At the DFT (PBEsol) level, the Gd-Sn compound GdSn (Pm-3m) shows an average DOS within approximately ±0.2 eV of the Fermi level of 1.425 states/eV per atom, an average band velocity magnitude at EF of 3.577 10⁵ m/s, a spin polarisation of the electronic states near the Fermi level of 13.30 % and a maximum atom-resolved spin moment of 7.106 Bohr magnetons. At the vdW-DF-cx level, the Au-Ag-Bi compound Au4Ag2Bi3 (C2/m) (in the Au4Ag2In3 lattice) (remark: doubtful: it relaxed to a cell whose proportions differ from the given one's by over 8%) shows an average DOS within approximately ±0.2 eV of the Fermi level of 0.397 states/eV per atom. At the DFT (PBEsol) level, the Ti-Ni-Cu compound TiNiCu (Cmcm) (in the TiRhCu lattice) shows an average DOS within approximately ±0.2 eV of the Fermi level of 0.900 states/eV per atom. According to AM05+SOC, the Fe-Pd-Ni compound FePdNi (C2/m) has an average DOS within approximately ±0.2 eV of the Fermi level of 0.784 states/eV per atom, a maximum atom-resolved spin moment of 2.886 Bohr magnetons and a maximum on-site orbital magnetic moment (absolute value) of 0.059 Bohr magnetons. According to DFT (PBEsol), the Pd-Sn compound Pd2Sn (P63/mmc) has an average DOS within approximately ±0.2 eV of the Fermi level of 0.415 states/eV per atom. According to LDA (VWN), the Ru-Pt-Ni compound RuPt6Ni (P4/mmm) (in the RuIr6Ni lattice) has an average DOS within approximately ±0.2 eV of the Fermi level of 1.554 states/eV per atom. According to WC, the Ag-Au-Zn compound Ag4Au5Zn (P2/m) (under uniaxial strain of +0.5% in the [100] direction) has an average DOS within approximately ±0.2 eV of the Fermi level of 0.271 states/eV per atom. According to DFT-LDA, PdNiInSn (P4mm) has an average DOS within approximately ±0.2 eV of the Fermi level of 0.383 states/eV per atom and an average band velocity magnitude at EF of 6.666 10⁵ m/s. According to DFT (PBEsol), the Ti-Mo compound Ti2Mo5 (R-3m) has an average DOS within approximately ±0.2 eV of the Fermi level of 0.752 states/eV per atom. According to hybrid DFT (HSE06), the Ag-Pb compound Ag7Pb3 (C2/m) has an average DOS within approximately ±0.2 eV of the Fermi level of 0.283 states/eV per atom. At the LDA+U level, the Gd-Pd-Sn compound GdPdSn (P-62m) (in the GdPdAl lattice) shows an average DOS within approximately ±0.2 eV of the Fermi level of 0.343 states/eV per atom, a spin polarisation of the electronic states near the Fermi level of 13.02 % and a maximum atom-resolved spin moment of 6.930 Bohr magnetons. At the DFT (PBEsol) level, the silver vanadium sulfide AgVS2 (R3m) shows an average DOS within approximately ±0.2 eV of the Fermi level of 0.489 states/eV per atom and an average band velocity magnitude at EF of 3.521 10⁵ m/s. At the AM05 level, the Nb-Mo compound NbMo7 (P4/mmm) (+3.6% [100]/[001] shear strain) shows an average DOS within approximately ±0.2 eV of the Fermi level of 0.550 states/eV per atom. According to DFT (r2SCAN), the Dy-Ag-Cu compound DyAgCu4 (F-43m) ((111) biaxial strain, ε∥ = +2%, ε⊥ = 0) (remark: doubtful) has an average DOS within approximately ±0.2 eV of the Fermi level of 1.334 states/eV per atom. According to DFT (r2SCAN), full-Heusler LuNi2Sn has an average DOS within approximately ±0.2 eV of the Fermi level of 0.609 states/eV per atom, an average band velocity magnitude at EF of 4.058 10⁵ m/s, a Hill-averaged shear modulus GH of 47.14 GPa, a Young's modulus (Voigt–Reuss–Hill average) of 126.4 GPa, a c11 of 186.1 GPa and a c12 of 105.3 GPa. According to DFT (PBEsol), the gold tin antimonide AuSn5Sb4 (I4/mmm) has an average DOS within approximately ±0.2 eV of the Fermi level of 0.540 states/eV per atom. At the vdW-DF3-opt2 level, B2 iron monosilicide ((111) biaxial strain, ε∥ = +1.5%, ε⊥ = 0) (remark: doubtful: the k-mesh, or the interpolation on it, may be too coarse) shows an average DOS within approximately ±0.2 eV of the Fermi level of 0.368 states/eV per atom and an average band velocity magnitude at EF of 1.692 10⁵ m/s. At the DFT-LDA level, the ytterbium mercury phosphide YbHg2P2 (P-3m1) (remark: doubtful) shows an average DOS within approximately ±0.2 eV of the Fermi level of 0.041 states/eV per atom. According to DFT (r2SCAN), Pt4Pd4Ga (I4/mmm) (on the lattice of Pt4Ni4Ga) has an average DOS within approximately ±0.2 eV of the Fermi level of 0.798 states/eV per atom, a Hill-averaged shear modulus GH of 104.6 GPa, a Young's modulus (Voigt–Reuss–Hill average) of 289.6 GPa, a c11 of 636.6 GPa, a c12 of 259.8 GPa and a c13 of 368.6 GPa. According to DFT (r2SCAN), the nickel copper selenide Ni2CuSe6 (C2/m) (uniaxially strained by +2% along [010], zero transverse strain) (remark: doubtful: it relaxed to a cell whose proportions differ from the given one's by over 8%) has an average DOS within approximately ±0.2 eV of the Fermi level of 0.444 states/eV per atom, a strain-induced change in total energy of 3.322 meV/atom and a uniaxial stress (tension positive) of 2.722 GPa. At the DFT (PBEsol) level, the platinum palladium phosphide PtPd3P (C2/m) ((001)-plane biaxial strain: +2%) shows an average DOS within approximately ±0.2 eV of the Fermi level of 0.448 states/eV per atom, a strain-induced change in total energy of 11.88 meV/atom and a mean biaxial stress (tension positive) of 6.395 GPa. At the DFT (r2SCAN) level, the Ca-Mg-Ni-Sn compound Ca2MgNi4Sn3 (P-4m2) shows an average DOS within approximately ±0.2 eV of the Fermi level of 0.615 states/eV per atom. According to hybrid DFT (HSE06), NaCl-type indium monotelluride (at 1.5 GPa) has an average DOS within approximately ±0.2 eV of the Fermi level of 0.414 states/eV per atom and an average band velocity magnitude at EF of 11.03 10⁵ m/s. According to DFT (r2SCAN), the Ca-Mg-Ni-Al compound Ca2MgNi4Al3 (P-4m2) (under uniaxial strain of +0.8% in the [001] direction) (remark: doubtful) has an average DOS within approximately ±0.2 eV of the Fermi level of 0.566 states/eV per atom. At the DFT (PBEsol) level, the Nb-V-Fe compound Nb2V3Fe (R-3m) ((0001)-plane biaxial strain: -1.6%) shows an average DOS within approximately ±0.2 eV of the Fermi level of 0.970 states/eV per atom, a strain-induced change in total energy of 6.671 meV/atom and a mean biaxial stress (tension positive) of -4.646 GPa. According to OFR2, the rubidium barium platinum oxide Rb2BaPtO4 (I-4m2) (remark: doubtful: a missing or small moment may come from starting with too little spin, or none) has an average DOS within approximately ±0.2 eV of the Fermi level of 1.396 states/eV per atom. At the r2SCAN-L level, A15 iron shows an average DOS within approximately ±0.2 eV of the Fermi level of 0.874 states/eV per atom, a spin polarisation of the electronic states near the Fermi level of -36.10 % and a maximum atom-resolved spin moment of 2.586 Bohr magnetons. When Fe (γ (fcc), Fm-3m) is measured, the ordered moment is 0.7 μB (for Fe, approximate, metastable γ-Fe at low temperature). According to DFT (r2SCAN), the calcium nickel arsenide Ca2Ni3As (R-3m) has an average DOS within approximately ±0.2 eV of the Fermi level of 0.541 states/eV per atom. At the HSE12s level, the zirconium niobium tungsten carbide ZrNb2WC4 (R3m) shows an average DOS within approximately ±0.2 eV of the Fermi level of 0.257 states/eV per atom. According to DFT (PBEsol), Hf4WN4 (I4/m) (+2.4% biaxial strain in the (100) plane) has an average DOS within approximately ±0.2 eV of the Fermi level of 0.197 states/eV per atom, a strain-induced change in total energy of 22.51 meV/atom and a mean biaxial stress (tension positive) of 12.02 GPa. According to DFT (PBEsol), Pt4Cu3Al (I4/mmm) has an average DOS within approximately ±0.2 eV of the Fermi level of 0.396 states/eV per atom, a Hill-averaged shear modulus GH of 73.60 GPa, a Young's modulus (Voigt–Reuss–Hill average) of 198.9 GPa, a c11 of 312.5 GPa, a c12 of 173.9 GPa and a c13 of 201.1 GPa. At the DFT (PBEsol) level, TaNbMn2Ni4 (P4/mmm) (+0.5% uniaxial strain along [001]) shows an average DOS within approximately ±0.2 eV of the Fermi level of 0.694 states/eV per atom, a spin polarisation of the electronic states near the Fermi level of -29.78 %, a maximum atom-resolved spin moment of 2.091 Bohr magnetons, a strain-induced change in total energy of 0.169 meV/atom and a uniaxial stress (tension positive) of 1.246 GPa.